DFT results

Calculations on an α-In2Se3-type monolayer of Ga2Se3 at the transition state of uniform reversal with its dipole like the polar form's (the polar form is taken with its fourfold metal below and sixfold above, in an applied vertical field D/ε0, positive upward, atoms held fixed) with DFT (PBEsol) (remark: not checked against measurements) yield an energy relative to its polar form at -2 V/nm of 95.55 meV per 5-atom cell, an energy relative to its polar form at -1 V/nm of 88.63 meV per 5-atom cell, an energy relative to its polar form at -0.4 V/nm of 84.47 meV per 5-atom cell, an energy relative to its polar form at 0 V/nm of 81.69 meV per 5-atom cell, an energy relative to its polar form at 0.4 V/nm of 78.90 meV per 5-atom cell and an energy relative to its polar form at 1 V/nm of 74.70 meV per 5-atom cell. With DFT (PBEsol), we obtain for an α-In2Se3-type monolayer of In2Se3 at the transition state of uniform reversal with its dipole opposite to the polar form's (the polar form is taken with its fourfold metal below and sixfold above, in an applied vertical field D/ε0, positive upward, atoms held fixed) (remark: not checked against measurements) an energy relative to its polar form at -2 V/nm of 73.81 meV per 5-atom cell, an energy relative to its polar form at -1 V/nm of 57.19 meV per 5-atom cell, an energy relative to its polar form at -0.4 V/nm of 47.27 meV per 5-atom cell, an energy relative to its polar form at 0 V/nm of 40.67 meV per 5-atom cell, an energy relative to its polar form at 0.4 V/nm of 34.09 meV per 5-atom cell and an energy relative to its polar form at 1 V/nm of 24.25 meV per 5-atom cell.